formula, system, theory, remark, electromechanical coupling kt² [%]
"wurtzite AlN doped with Hf (6.25% of cation sites), charge-compensated by cation vacancies (2.08% of cation sites)", "(0001) film, εxx = εyy = -3%, single SQS cell (Al₄₄Hf₃N₄₈)", DFT (r2SCAN), the same calculation in r2SCAN+rVV10 missed its lab check, 3.1
"AlN (wurtzite), Lu content 8.33% of cation sites", "(0001) film, εxx = εyy = +3%, single SQS cell (Al₄₄Lu₄N₄₈)", DFT (LDA), the same calculation in r2SCAN+rVV10 missed its lab check, 22.4
"wurtzite Al₀.₆₇Sc₀.₃₃N doped with Ge (6.25% of cation sites), charge-compensated by cation vacancies (2.08% of cation sites)", "zero stress, one Al₂₈Sc₁₆Ge₃N₄₈ special quasirandom structure (SQS)", r²SCAN+rVV10, this method missed its lab check, 20.9
"BeO (wurtzite), Zn content 8.33% of cation sites", "zero stress, one Be₄₄Zn₄O₄₈ special quasirandom structure (SQS)", hybrid DFT (HSE06), not checked against measurements, 0.4
"Al₀.₇₅Sc₀.₂₅N (wurtzite), Lu content 4.17% of cation sites", "zero stress, one Al₃₄Sc₁₂Lu₂N₄₈ special quasirandom structure (SQS)", DFT (PBEsol), the same calculation in r2SCAN+rVV10 missed its lab check, 18.6
"AlN (wurtzite), Lu content 33.3% of cation sites", "(0001) film, εxx = εyy = -3%, single SQS cell (Al₃₂Lu₁₆N₄₈)", DFT (LDA), the same calculation in r2SCAN+rVV10 missed its lab check, 6.6
"Zn₀.₆₇Mg₀.₃₃O (wurtzite), Ca content 4.17% of cation sites", "zero stress, one Zn₃₀Mg₁₆Ca₂O₄₈ special quasirandom structure (SQS)", hybrid DFT (HSE06), not checked against measurements, 12.9
"GaN (wurtzite), La content 8.33% of cation sites", "(0001) film, εxx = εyy = -3%, single SQS cell (Ga₄₄La₄N₄₈)", DFT (r2SCAN), not checked against measurements, 0.5